Simulation summary

Task: estimate the binary-encounter-Bethe (BEB) theory on Hartree-Fock orbitals with an ωB97M-V threshold result for gaseous AlBr3(PMe3) (name: tribromo(trimethylphosphine)aluminium) (remark: not checked against measurements).
Answer: total ionization cross section at an incident electron energy of 70 eV 26.2 Å², total ionization cross section at an incident electron energy of 100 eV 24.7 Å², total ionization cross section at an incident electron energy of 200 eV 18.7 Å², total ionization cross section at an incident electron energy of 500 eV 10.5 Å² and total ionization cross section at an incident electron energy of 1000 eV 6.29 Å²

Q: What does binary-encounter-Bethe (BEB) theory on Hartree-Fock orbitals with an ωB97M-V threshold give for gaseous SiFBrI2 (name: bromofluorodiiodosilane) (remark: not checked against measurements)?
A: The total ionization cross section at an incident electron energy of 70 eV is 16.5 Å², the total ionization cross section at an incident electron energy of 100 eV is 15.4 Å², the total ionization cross section at an incident electron energy of 200 eV is 11.6 Å², the total ionization cross section at an incident electron energy of 500 eV is 6.59 Å² and the total ionization cross section at an incident electron energy of 1000 eV is 3.94 Å².

Q: What does binary-encounter-Bethe (BEB) theory on Hartree-Fock orbitals with an ωB97M-V threshold give for gaseous InCl(NH2)2 (name: diamidochloroindium) (remark: not checked against measurements)?
A: The total ionization cross section at an incident electron energy of 70 eV is 11.9 Å², the total ionization cross section at an incident electron energy of 100 eV is 11.7 Å², the total ionization cross section at an incident electron energy of 200 eV is 9.57 Å², the total ionization cross section at an incident electron energy of 500 eV is 5.81 Å² and the total ionization cross section at an incident electron energy of 1000 eV is 3.59 Å².

Q: What does binary-encounter-Bethe (BEB) theory on Hartree-Fock orbitals with an ωB97M-V threshold give for gaseous Si2Me6 (name: hexamethyldisilane) (remark: not checked against measurements)?
A: The total ionization cross section at an incident electron energy of 70 eV is 24.2 Å², the total ionization cross section at an incident electron energy of 100 eV is 23.2 Å², the total ionization cross section at an incident electron energy of 200 eV is 17.9 Å², the total ionization cross section at an incident electron energy of 500 eV is 10.3 Å² and the total ionization cross section at an incident electron energy of 1000 eV is 6.18 Å².

Task: estimate the binary-encounter-Bethe (BEB) theory on Hartree-Fock orbitals with an ωB97M-V threshold result for gaseous La(OMe)3 (name: trimethoxolanthanum) (remark: not checked against measurements; Hartree-Fock's electronic state may differ from DFT's).
Answer: total ionization cross section at an incident electron energy of 70 eV 18.3 Å², total ionization cross section at an incident electron energy of 100 eV 18.2 Å², total ionization cross section at an incident electron energy of 200 eV 15.0 Å², total ionization cross section at an incident electron energy of 500 eV 9.00 Å² and total ionization cross section at an incident electron energy of 1000 eV 5.51 Å²

Q: What does binary-encounter-Bethe (BEB) theory on Hartree-Fock orbitals with an ωB97M-V threshold give for gaseous RuH3 (name: ruthenium trihydride) (remark: not checked against measurements; Hartree-Fock's electronic state may differ from DFT's)?
A: The total ionization cross section at an incident electron energy of 70 eV is 7.11 Å², the total ionization cross section at an incident electron energy of 100 eV is 6.85 Å², the total ionization cross section at an incident electron energy of 200 eV is 5.45 Å², the total ionization cross section at an incident electron energy of 500 eV is 3.23 Å² and the total ionization cross section at an incident electron energy of 1000 eV is 1.97 Å².

Q: What does binary-encounter-Bethe (BEB) theory on Hartree-Fock orbitals with an ωB97M-V threshold give for gaseous GaH2Ph (name: dihydrido(phenyl)gallium) (remark: not checked against measurements)?
A: The total ionization cross section at an incident electron energy of 70 eV is 16.1 Å², the total ionization cross section at an incident electron energy of 100 eV is 15.7 Å², the total ionization cross section at an incident electron energy of 200 eV is 12.5 Å², the total ionization cross section at an incident electron energy of 500 eV is 7.47 Å² and the total ionization cross section at an incident electron energy of 1000 eV is 4.61 Å².

Q: What does binary-encounter-Bethe (BEB) theory on Hartree-Fock orbitals with an ωB97M-V threshold give for gaseous CHI (name: iodomethylene) (remark: not checked against measurements; a ground state's spin is unsure)?
A: The total ionization cross section at an incident electron energy of 70 eV is 7.49 Å², the total ionization cross section at an incident electron energy of 100 eV is 6.94 Å², the total ionization cross section at an incident electron energy of 200 eV is 5.15 Å², the total ionization cross section at an incident electron energy of 500 eV is 2.87 Å² and the total ionization cross section at an incident electron energy of 1000 eV is 1.70 Å².

Task: estimate the binary-encounter-Bethe (BEB) theory on Hartree-Fock orbitals with an ωB97M-V threshold result for gaseous CdS (name: cadmium monosulfide) (remark: not checked against measurements).
Answer: total ionization cross section at an incident electron energy of 70 eV 9.79 Å², total ionization cross section at an incident electron energy of 100 eV 9.09 Å², total ionization cross section at an incident electron energy of 200 eV 6.94 Å², total ionization cross section at an incident electron energy of 500 eV 4.05 Å² and total ionization cross section at an incident electron energy of 1000 eV 2.47 Å²

Task: estimate the binary-encounter-Bethe (BEB) theory on Hartree-Fock orbitals with an ωB97M-V threshold result for gaseous MoO2(NH2)2 (name: diamidodioxomolybdenum) (remark: not checked against measurements; Hartree-Fock's electronic state may differ from DFT's).
Answer: total ionization cross section at an incident electron energy of 70 eV 11.0 Å², total ionization cross section at an incident electron energy of 100 eV 11.1 Å², total ionization cross section at an incident electron energy of 200 eV 9.46 Å², total ionization cross section at an incident electron energy of 500 eV 5.86 Å² and total ionization cross section at an incident electron energy of 1000 eV 3.63 Å²

Task: estimate the binary-encounter-Bethe (BEB) theory on Hartree-Fock orbitals with an ωB97M-V threshold result for gaseous ZnMe2(NCMe) (name: (acetonitrile)dimethylzinc) (remark: not checked against measurements).
Answer: total ionization cross section at an incident electron energy of 70 eV 15.2 Å², total ionization cross section at an incident electron energy of 100 eV 14.9 Å², total ionization cross section at an incident electron energy of 200 eV 12.2 Å², total ionization cross section at an incident electron energy of 500 eV 7.49 Å² and total ionization cross section at an incident electron energy of 1000 eV 4.67 Å²

Q: What does binary-encounter-Bethe (BEB) theory on Hartree-Fock orbitals with an ωB97M-V threshold give for gaseous AsH(NHMe)2 (name: bis(methylamino)arsine) (remark: not checked against measurements)?
A: The total ionization cross section at an incident electron energy of 70 eV is 14.4 Å², the total ionization cross section at an incident electron energy of 100 eV is 13.9 Å², the total ionization cross section at an incident electron energy of 200 eV is 11.0 Å², the total ionization cross section at an incident electron energy of 500 eV is 6.38 Å² and the total ionization cross section at an incident electron energy of 1000 eV is 3.85 Å².

Q: What does binary-encounter-Bethe (BEB) theory on Hartree-Fock orbitals with an ωB97M-V threshold give for gaseous AuCl(PMe3) (name: chloro(trimethylphosphine)gold) (remark: not checked against measurements; Hartree-Fock's electronic state may differ from DFT's)?
A: The total ionization cross section at an incident electron energy of 70 eV is 20.9 Å², the total ionization cross section at an incident electron energy of 100 eV is 20.3 Å², the total ionization cross section at an incident electron energy of 200 eV is 16.1 Å², the total ionization cross section at an incident electron energy of 500 eV is 9.45 Å² and the total ionization cross section at an incident electron energy of 1000 eV is 5.73 Å².

Q: What does binary-encounter-Bethe (BEB) theory on Hartree-Fock orbitals with an ωB97M-V threshold give for gaseous WH2 (name: tungsten dihydride) (remark: not checked against measurements; Hartree-Fock's electronic state may differ from DFT's)?
A: The total ionization cross section at an incident electron energy of 70 eV is 7.02 Å², the total ionization cross section at an incident electron energy of 100 eV is 6.57 Å², the total ionization cross section at an incident electron energy of 200 eV is 5.00 Å², the total ionization cross section at an incident electron energy of 500 eV is 2.87 Å² and the total ionization cross section at an incident electron energy of 1000 eV is 1.72 Å².

Q: What does binary-encounter-Bethe (BEB) theory on Hartree-Fock orbitals with an ωB97M-V threshold give for gaseous MoCl2(OH) (name: dichloro(hydroxo)molybdenum) (remark: not checked against measurements; Hartree-Fock's electronic state may differ from DFT's)?
A: The total ionization cross section at an incident electron energy of 70 eV is 11.9 Å², the total ionization cross section at an incident electron energy of 100 eV is 11.7 Å², the total ionization cross section at an incident electron energy of 200 eV is 9.45 Å², the total ionization cross section at an incident electron energy of 500 eV is 5.62 Å² and the total ionization cross section at an incident electron energy of 1000 eV is 3.42 Å².

Q: What does binary-encounter-Bethe (BEB) theory on Hartree-Fock orbitals with an ωB97M-V threshold give for gaseous LaMe2(OH) (name: hydroxodimethyllanthanum) (remark: not checked against measurements; Hartree-Fock's electronic state may differ from DFT's)?
A: The total ionization cross section at an incident electron energy of 70 eV is 14.4 Å², the total ionization cross section at an incident electron energy of 100 eV is 13.8 Å², the total ionization cross section at an incident electron energy of 200 eV is 10.8 Å², the total ionization cross section at an incident electron energy of 500 eV is 6.30 Å² and the total ionization cross section at an incident electron energy of 1000 eV is 3.80 Å².